{"compound": "monoclinic ZrO2", "space_group": "P21/c", "system": "B on Zr's site, charge -1, B relaxed off the site, like an interstitial beside a vacancy", "method": "HSE", "minimum boron–oxygen separation within the combined coordination environment of B and its starting site [Å]": 1.35, "k_stretch(B–O) for the O closest to B among those adjacent to it or to its initial site [eV/Å²]": 23.9, "2nd shortest B–O distance, counting neighbors of B and of its unrelaxed position [Å]": 1.37, "k_stretch(B–O) for the 2nd nearest O neighbouring B or its starting site [eV/Å²]": 26.2, "boron–oxygen separation (3rd closest O atom neighbouring B or its initial position) [Å]": 1.43, "k_stretch(B–O) for the 3rd closest O to B among those adjacent to it or to its initial site [eV/Å²]": 20.4}